* Ge at the Σ5 (001) twist grain boundary in bcc Mo, 1 solute atom per 0.99 nm²: r2SCAN (remark: not checked against measurements) ΔE_seg,FS from substitutional bulk Mo, solute in as-cleaved position, negative if bound -1.91 eV